{"formula": "Ir2AuZn3", "sg": "P4/mmm", "xc": "HISS", "density of states within about 0.2 eV of the Fermi level [states/eV per atom]": 0.188}
{"formula": "Y4CTe2(110) surface", "sg": "C2/m, no. 12", "case": "10.9 Å thick", "xc": "r²SCAN", "density of states within about 0.2 eV of the Fermi level [states/eV per atom]": 0.600}
{"formula": "Mg4Pd3Au(11-20) surface", "sg": "R-3m, no. 166", "case": "11.2 Å thick", "xc": "LDA", "density of states within about 0.2 eV of the Fermi level [states/eV per atom]": 0.347}
{"formula": "La3RhIn3Sn2(10-10) surface", "sg": "P-62m, no. 189", "case": "6.6 Å thick", "xc": "PBEsol", "density of states within about 0.2 eV of the Fermi level [states/eV per atom]": 0.787}
{"formula": "CrCo5Ga4(110) surface", "sg": "P4/mmm, no. 123", "case": "4.0 Å thick", "xc": "PBEsol", "density of states within about 0.2 eV of the Fermi level [states/eV per atom]": 1.064, "spin polarisation near the Fermi level [%]": -47.89, "largest spin moment on one atom [μB]": 1.239}
{"formula": "HfZrMoZn(110) surface", "sg": "F-43m, no. 216", "case": "7.0 Å thick", "xc": "v2-sregTM", "density of states within about 0.2 eV of the Fermi level [states/eV per atom]": 1.124}
{"formula": "LaY4Al2", "case": "(11-20) surface slab, film thickness ~8 Å, plane indexed on the ordered lattice", "xc": "mBEEF", "density of states within about 0.2 eV of the Fermi level [states/eV per atom]": 1.146}
{"formula": "CaAuInGa(110) surface", "sg": "Cmc2_1, no. 36", "case": "8.3 Å thick", "xc": "r²SCAN", "remark": "doubtful", "density of states within about 0.2 eV of the Fermi level [states/eV per atom]": 0.389}